orthorhombic MgZrCo2Ni2 (space group Imm2), superlattice period 1 + 1 by rVV10 -> mean density of states in a window of roughly ±0.4 eV centred on EF 1.024 states/eV per atom, electron spin polarization in an energy window around EF -29.42 %, G_Hill 71.89 GPa, modulus of elasticity (Hill average) 186.3 GPa, highest phonon frequency at q = 0 for the cell used in the calculation 337.7 cm-1, largest local spin magnetic moment μ_spin 0.834 Bohr magnetons
trigonal Ga2AlBP3Sb (space group P3m1), superlattice period 1 + 1 by vdW-DF3-opt1 -> mean density of states in a window of roughly ±0.4 eV centred on EF 0.154 states/eV per atom